V2Ta2Mo3 in C2/m by PBEsol+SOC => DOS near EF (about ±0.2 eV) 0.777 states/eV per atom
Mn3FePt4 in P2/m by GAM => DOS near EF (about ±0.2 eV) 0.602 states/eV per atom, spin polarization around the Fermi energy -49.13 %, largest local magnetic moment (spin contribution) 3.921 μB
La2NiCu in P2_1/m by DFT (r2SCAN) => DOS near EF (about ±0.2 eV) 0.886 states/eV per atom
Ba2FePbO6 in Fm-3m by hybrid DFT (HSE06) (remark: not the ground state) => DOS near EF (about ±0.2 eV) 0.093 states/eV per atom, spin polarization around the Fermi energy 100 %, largest local magnetic moment (spin contribution) 3.658 μB
Mn2Fe3Sn3 in Pmmm by DFT (r2SCAN) => DOS near EF (about ±0.2 eV) 0.464 states/eV per atom, spin polarization around the Fermi energy -26.51 %, largest local magnetic moment (spin contribution) 3.381 μB
Ta3SnGe5 in C2 by HISS+SOC => DOS near EF (about ±0.2 eV) 0.294 states/eV per atom
LaPdO4 in P-1 by DFT (PBEsol) => DOS near EF (about ±0.2 eV) 0.618 states/eV per atom
ScAuAg in P4/mmm by TM => DOS near EF (about ±0.2 eV) 0.394 states/eV per atom
Zr2AgNi3In2 in P-4m2, uniaxial strain ε = +3% along [001] by DFT-LDA => DOS near EF (about ±0.2 eV) 0.684 states/eV per atom
MgCo4In3 in P4/mmm by DFT (PBEsol) => DOS near EF (about ±0.2 eV) 0.474 states/eV per atom
GeSi8C in R3m, -4.5% uniaxial strain along [11-20], other dimensions held by DFT (r2SCAN) => DOS near EF (about ±0.2 eV) 0.072 states/eV per atom, E_strain 22.72 meV atom⁻¹, uniaxial normal stress (compression negative) -8.997 GPa
Ag5PdAl in P1 by DFT (PBEsol) => DOS near EF (about ±0.2 eV) 0.307 states/eV per atom